DFT results

| compound | case | theory | remark | result |
|---|---|---|---|---|
| a-InGaZnO (In:Ga:Zn = 3:2:1) | O atom (bonded to 1 In, 1 Ga and 2 Zn; 2.62 Å from the defect) at an O vacancy holding one H (charge -1; as H on metal; the missing O was bonded to 1 In, 1 Ga and 2 Zn; nearest metals Ga at 1.8 Å, Zn at 1.8 Å, In at 2.4 Å, Zn at 2.4 Å and Ga at 2.6 Å) | LAK on r2SCAN geometries | such values missed their lab check; a learned potential made the glass; it may ionize in a larger cell; metals trap two of the electrons, and in HSE06 such forms are almost never as stable as charge +1 | ¹⁷O C_Q 1.66 MHz |
| In-Zn-O in the amorphous phase (In:Zn at. ratio 1:1) | O atom (bonded to 2 In and 2 Zn; 3.39 Å from the defect) at an O vacancy holding one H (charge -1; as H on metal; the missing O was bonded to 1 In and 2 Zn; nearest metals Zn at 1.7 Å, In at 1.9 Å, Zn at 2.0 Å, Zn at 3.1 Å and Zn at 3.4 Å) | r2SCAN meta-GGA | such values missed their lab check; a learned potential made the glass; it may ionize in a larger cell; metals trap two of the electrons, and in HSE06 such forms are almost never as stable as charge +1 | ¹⁷O C_Q -1.34 MHz; asymmetry parameter η of the electric field gradient tensor 0.72 |
| a-InGaZnO (In:Ga:Zn = 2:1:3) | O atom (bonded to 3 In and 1 Zn at 2.00 to 2.59 Å), quenched structure 6, no defects | HSE06 on r2SCAN geometries | such values missed their lab check; a learned potential made the glass; the sign means little, as η is near 1 | ¹⁷O C_Q 3.19 MHz |
| a-InGaZnO (In:Ga:Zn = 1:1:4) | O atom (bonded to 1 Ga and 3 Zn; 3.98 Å from the defect) at interstitial H (charge -1; as a hydroxyl; nearest metals Ga at 2.4 Å, Ga at 2.6 Å, Ga at 2.6 Å, Zn at 2.7 Å and Zn at 2.8 Å) | LAK on r2SCAN geometries | such values missed their lab check; a learned potential made the glass; it may ionize in a larger cell; metals trap two of the electrons, and in HSE06 such forms are almost never as stable as charge +1; includes a lasting rearrangement of the glass | ¹⁷O C_Q 2.24 MHz |
| Ga-Zn-O in the amorphous phase (Ga:Zn at. ratio 1:2) | O atom (bonded to 4 Zn; 3.63 Å from the defect) at interstitial H (charge -1; as a hydroxyl; nearest metals Zn at 2.2 Å, Zn at 2.4 Å, Zn at 2.4 Å, Zn at 2.4 Å and Zn at 2.7 Å) | r2SCAN meta-GGA | such values missed their lab check; a learned potential made the glass; metals trap two of the electrons, and in HSE06 such forms are almost never as stable as charge +1; includes a lasting rearrangement of the glass | ¹⁷O C_Q -2.08 MHz; asymmetry parameter η of the electric field gradient tensor 0.79 |
| Ga-Zn-O in the amorphous phase (Ga:Zn at. ratio 2:1) | O atom (bonded to 3 Ga; 3.87 Å from the defect) at interstitial H (charge -1; as a hydroxyl; nearest metals Zn at 2.3 Å, Ga at 2.4 Å, Ga at 2.5 Å, Zn at 2.6 Å and Ga at 3.3 Å) | LAK on r2SCAN geometries | such values missed their lab check; a learned potential made the glass; it may ionize in a larger cell; metals trap two of the electrons | ¹⁷O C_Q 4.65 MHz |
| glassy Ga2O3 | O atom (bonded to 3 Ga; 2.45 Å from the defect) (the higher in coupling of 2 such) at interstitial H (charge -1; as a hydroxyl; nearest metals Ga at 2.5 Å, Ga at 2.6 Å, Ga at 3.1 Å, Ga at 3.1 Å and Ga at 3.2 Å) | r2SCAN meta-GGA | such values missed their lab check; a learned potential made the glass; metals trap two of the electrons; includes a lasting rearrangement of the glass | ¹⁷O C_Q 6.84 MHz; asymmetry parameter η of the electric field gradient tensor 0.25 |
| a-InGaZnO (In:Ga:Zn = 1:4:1) | O atom (bonded to 3 Ga; to 2 Ga without the defect; 3.53 Å from the defect) at an O vacancy with one H 2.5 Å away (charge +1; as H on metal; the missing O was bonded to 3 Ga; the metals nearest to the vacant site are Ga at 1.8 Å, Ga at 2.2 Å, Ga at 2.3 Å, Zn at 2.8 Å and Ga at 3.1 Å) | LAK on r2SCAN geometries | such values missed their lab check; a learned potential made the glass | ¹⁷O C_Q -5.15 MHz |
| Ga-Zn-O in the amorphous phase (Ga:Zn at. ratio 5:1) | O atom (bonded to 4 Ga at 1.85 to 2.13 Å) (the lower in coupling of 2 such), quenched structure 8, no defects | r2SCAN meta-GGA | such values missed their lab check; a learned potential made the glass | ¹⁷O C_Q -2.96 MHz; asymmetry parameter η of the electric field gradient tensor 0.45 |
| amorphous In-Ga-Zn oxide (In:Ga:Zn = 1:2:1) | O atom (bonded to 2 In, 1 Ga and 1 Zn at 1.85 to 2.33 Å), defect-free, quenched sample 8 | HSE06 on r2SCAN geometries | such values missed their lab check; a learned potential made the glass; the sign means little, as η is near 1 | ¹⁷O C_Q -2.13 MHz |
| a-InGaZnO (In:Ga:Zn = 4:1:1) | O atom (bonded to 1 In, 1 Ga and 1 Zn; 3.60 Å from the defect) at interstitial H (charge +1; as a hydroxyl; nearest metals Zn at 2.4 Å, Ga at 2.5 Å, In at 2.6 Å, In at 2.8 Å and In at 2.9 Å) | LAK on r2SCAN geometries | such values missed their lab check; a learned potential made the glass | ¹⁷O C_Q 5.47 MHz |
| amorphous In-Zn oxide (In:Zn = 1:2) | O atom (bonded to 1 In and 3 Zn; 3.38 Å from the defect) at interstitial H (charge +1; as a hydroxyl; nearest metals Zn at 2.3 Å, Zn at 2.4 Å, Zn at 2.5 Å, In at 2.6 Å and Zn at 2.7 Å) | r2SCAN meta-GGA | such values missed their lab check; a learned potential made the glass; includes a lasting rearrangement of the glass | ¹⁷O C_Q 2.52 MHz; asymmetry parameter η of the electric field gradient tensor 0.28 |
| amorphous In-Ga oxide (In:Ga = 1:2) | O atom (bonded to 1 In and 2 Ga; 2.69 Å from the defect) (the higher in coupling of 2 such) at an O vacancy holding one H (charge +1; as H on metal; the missing O was bonded to 3 Ga; nearest metals Ga at 1.9 Å, Ga at 2.3 Å, Ga at 2.7 Å, Ga at 2.9 Å and Ga at 2.9 Å) | r2SCAN meta-GGA | such values missed their lab check; a learned potential made the glass | ¹⁷O C_Q 4.31 MHz; asymmetry parameter η of the electric field gradient tensor 0.34 |
| a-InGaZnO (In:Ga:Zn = 3:1:2) | O atom (bonded to 2 Ga and 1 Zn; to 1 In, 2 Ga and 1 Zn without the defect; 2.56 Å from the defect) at an O vacancy with one H 2.8 Å away (charge -1; as H on metal; the missing O was bonded to 1 In, 1 Ga and 2 Zn; the metals nearest to the vacant site are Ga at 1.5 Å, In at 1.8 Å, Zn at 2.7 Å, Zn at 2.9 Å and Zn at 3.0 Å) | LAK on r2SCAN geometries | such values missed their lab check; a learned potential made the glass; it may ionize in a larger cell; metals trap two of the electrons, and in HSE06 such forms are almost never as stable as charge +1 | ¹⁷O C_Q 4.23 MHz |
| In-Ga-O in the amorphous phase (In:Ga at. ratio 1:5) | O atom (bonded to 1 In and 2 Ga; 2.77 Å from the defect) at an O vacancy holding one H (charge -1; as H on metal; the missing O was bonded to 3 Ga; nearest metals Ga at 1.9 Å, Ga at 2.1 Å, Ga at 2.2 Å, Ga at 3.2 Å and Ga at 3.3 Å) | r2SCAN meta-GGA | such values missed their lab check; a learned potential made the glass; metals trap two of the electrons, and in HSE06 such forms are almost never as stable as charge +1; the sign means little, as η is near 1 | ¹⁷O C_Q 4.88 MHz; asymmetry parameter η of the electric field gradient tensor 0.99 |
| a-InGaZnO (In:Ga:Zn = 5:1:3) | O atom (bonded to 1 In, 1 Ga and 1 Zn; 2.81 Å from the defect) at an O vacancy holding one H (charge +1; as H on metal; the missing O was bonded to 2 In and 2 Zn; nearest metals Zn at 1.9 Å, Zn at 2.0 Å, In at 2.2 Å, In at 2.4 Å and Ga at 3.3 Å) | r2SCAN meta-GGA | such values missed their lab check; a learned potential made the glass | ¹⁷O C_Q 4.54 MHz; asymmetry parameter η of the electric field gradient tensor 0.62 |
| Ga-Zn-O in the amorphous phase (Ga:Zn at. ratio 1:5) | O atom (bonded to 4 Zn; 3.40 Å from the defect) at interstitial H (charge +1; as a hydroxyl; nearest metals Zn at 2.4 Å, Zn at 2.6 Å, Zn at 3.1 Å, Ga at 3.1 Å and Zn at 3.1 Å) | HSE06 on r2SCAN geometries | such values missed their lab check; a learned potential made the glass | ¹⁷O C_Q 1.33 MHz |
| In-Zn-O in the amorphous phase (In:Zn at. ratio 2:1) | O atom (bonded to 2 In and 2 Zn; 2.77 Å from the defect) at two interstitial H from a split H2 (charge 0; as one H on metal and a hydroxyl; the metals nearest to either H are Zn at 1.8 Å, In at 2.0 Å, Zn at 2.5 Å, In at 2.6 Å and In at 2.6 Å) | LAK on r2SCAN geometries | such values missed their lab check; a learned potential made the glass | ¹⁷O C_Q -3.57 MHz |
| In-Ga-O in the amorphous phase (In:Ga at. ratio 2:1) | O atom (bonded to 1 In and 2 Ga; 3.43 Å from the defect) at an O vacancy (charge 0; the missing O was bonded to 2 In and 1 Ga; nearest metals Ga at 1.7 Å, In at 1.9 Å, In at 2.4 Å, In at 3.0 Å and Ga at 3.1 Å) | r2SCAN meta-GGA | such values missed their lab check; a learned potential made the glass | ¹⁷O C_Q 4.22 MHz; asymmetry parameter η of the electric field gradient tensor 0.58 |
| a-InGaZnO (In:Ga:Zn = 2:3:1) | O atom (bonded to 2 Ga and 1 Zn; 3.61 Å from the defect) at an O vacancy holding two H (charge +2; as one H on metal and a hydroxyl; the missing O was bonded to 2 In and 2 Ga; nearest metals Ga at 1.9 Å, Ga at 2.4 Å, In at 2.5 Å, In at 3.0 Å and In at 3.4 Å) | LAK on r2SCAN geometries | such values missed their lab check; a learned potential made the glass | ¹⁷O C_Q 4.22 MHz |
| amorphous In-Zn oxide (In:Zn = 1:5) | O atom (bonded to 1 In and 3 Zn; 3.05 Å from the defect) at an O vacancy (charge +2; the missing O was bonded to 4 Zn; nearest metals Zn at 2.1 Å, Zn at 2.4 Å, Zn at 2.5 Å, Zn at 3.1 Å and Zn at 3.2 Å) | HSE06 on r2SCAN geometries | such values missed their lab check; a learned potential made the glass; includes a lasting rearrangement of the glass | ¹⁷O C_Q -3.13 MHz |
| amorphous In-Ga-Zn oxide (In:Ga:Zn = 3:1:1) | O atom (bonded to 4 In; 2.47 Å from the defect) at an O vacancy holding one H (charge -1; as H on metal; the missing O was bonded to 3 In and 1 Ga; nearest metals Ga at 1.6 Å, In at 1.8 Å, In at 2.3 Å, In at 2.7 Å and In at 3.4 Å) | HSE06 on r2SCAN geometries | such values missed their lab check; a learned potential made the glass; metals trap two of the electrons, and in HSE06 such forms are almost never as stable as charge +1 | ¹⁷O C_Q 3.01 MHz |
| a-InGaZnO (In:Ga:Zn = 1:1:2) | O atom (bonded to 4 Zn; 3.96 Å from the defect) at an O vacancy (charge 0; the missing O was bonded to 2 In and 2 Zn; nearest metals Zn at 1.6 Å, In at 1.9 Å, In at 2.4 Å, Zn at 2.6 Å and Ga at 3.3 Å) | HSE06 on r2SCAN geometries | such values missed their lab check; a learned potential made the glass | ¹⁷O C_Q -1.74 MHz |
| In-Ga-O in the amorphous phase (In:Ga at. ratio 3:1) | O atom (bonded to 3 In and 1 Ga; 3.58 Å from the defect) at an O vacancy (charge +2; the missing O was bonded to 4 In; nearest metals In at 2.1 Å, In at 2.2 Å, In at 2.4 Å, In at 2.6 Å and In at 3.5 Å) | r2SCAN meta-GGA | such values missed their lab check; a learned potential made the glass; the structure isn't a minimum in HSE06 | ¹⁷O C_Q -2.24 MHz; asymmetry parameter η of the electric field gradient tensor 0.67 |
| amorphous In-Zn oxide (In:Zn = 5:1) | O atom (bonded to 4 In; 2.58 Å from the defect) at an O vacancy with one H 2.8 Å away (charge -1; as H on metal; the missing O was bonded to 3 In; the metals nearest to the vacant site are In at 1.5 Å, In at 1.9 Å, In at 2.3 Å, In at 2.8 Å and In at 3.4 Å) | HSE06 on r2SCAN geometries | such values missed their lab check; a learned potential made the glass; metals trap two of the electrons, and in HSE06 such forms are almost never as stable as charge +1 | ¹⁷O C_Q 3.30 MHz |
| amorphous In-Ga-Zn oxide (In:Ga:Zn = 10:1:1) | O atom (bonded to 3 In and 1 Ga; 3.21 Å from the defect) at an O vacancy holding one H (charge +1; as H on metal; the missing O was bonded to 1 In, 1 Ga and 1 Zn; nearest metals Ga at 1.8 Å, Zn at 2.0 Å, In at 2.2 Å, In at 3.3 Å and In at 3.7 Å) | r2SCAN meta-GGA | such values missed their lab check; a learned potential made the glass; the structure isn't a minimum in HSE06 | ¹⁷O C_Q 2.98 MHz; asymmetry parameter η of the electric field gradient tensor 0.62 |
| glassy In2O3 | O atom (bonded to 4 In at 2.20 to 2.38 Å), quenched structure 6, no defects | r2SCAN meta-GGA | such values missed their lab check; a learned potential made the glass | ¹⁷O C_Q -1.93 MHz; asymmetry parameter η of the electric field gradient tensor 0.48 |
| In-Ga-O in the amorphous phase (In:Ga at. ratio 1:1) | O atom (neighbours Ga at 1.85 Å (which has 5 O), In at 2.19 Å (3 O), In at 2.27 Å (5 O), In at 2.33 Å (6 O); 2.75 Å from the defect) at an O vacancy holding one H (charge +1; as H on metal; the missing O was bonded to 3 In and 1 Ga; nearest metals In at 2.5 Å, In at 2.5 Å, In at 2.7 Å, Ga at 2.7 Å and In at 3.0 Å) | HSE06 on r2SCAN geometries | such values missed their lab check; a learned potential made the glass; includes a lasting rearrangement of the glass | ¹⁷O C_Q 2.51 MHz; asymmetry parameter η of the electric field gradient tensor 0.88 |
| a-InGaZnO (In:Ga:Zn = 1:3:2) | O atom (bonded to 1 Ga and 2 Zn at 1.82 to 1.99 Å) (the lower in coupling of 2 such), quenched structure 6, no defects | r2SCAN meta-GGA | such values missed their lab check; a learned potential made the glass | ¹⁷O C_Q 4.15 MHz; asymmetry parameter η of the electric field gradient tensor 0.83 |
| a-InGaZnO (In:Ga:Zn = 5:1:6) | O atom (bonded to 1 In, 1 Ga and 1 Zn; to 2 In, 1 Ga and 1 Zn without the defect; 3.43 Å from the defect) at two interstitial H from a split H2 (charge 0; as one H on metal and a hydroxyl; the metals nearest to either H are Zn at 1.7 Å, Zn at 1.8 Å, In at 2.7 Å, Zn at 2.7 Å and Zn at 2.7 Å) | LAK on r2SCAN geometries | such values missed their lab check; a learned potential made the glass | ¹⁷O C_Q 3.44 MHz |
| amorphous In-Ga-Zn oxide (In:Ga:Zn = 2:1:1) | O atom (bonded to 4 In; 3.34 Å from the defect) at an O vacancy holding one H (charge -1; as H on metal; the missing O was bonded to 1 In, 1 Ga and 1 Zn; nearest metals Zn at 1.5 Å, Ga at 1.8 Å, In at 2.0 Å, Ga at 2.7 Å and Zn at 3.5 Å) | LAK on r2SCAN geometries | such values missed their lab check; a learned potential made the glass; the structure isn't a minimum in HSE06; it may ionize in a larger cell; metals trap two of the electrons, and in HSE06 such forms are almost never as stable as charge +1 | ¹⁷O C_Q -0.97 MHz |
| Ga-Zn-O in the amorphous phase (Ga:Zn at. ratio 1:1) | O atom (bonded to 2 Ga and 1 Zn; 2.87 Å from the defect) at an O vacancy with one H 3.9 Å away (charge -1; as H on metal; the missing O was bonded to 3 Ga; the metals nearest to the vacant site are Ga at 1.3 Å, Ga at 1.5 Å, Zn at 1.8 Å, Zn at 3.2 Å and Zn at 3.3 Å) | LAK on r2SCAN geometries | such values missed their lab check; a learned potential made the glass; metals trap two of the electrons | ¹⁷O C_Q -4.95 MHz |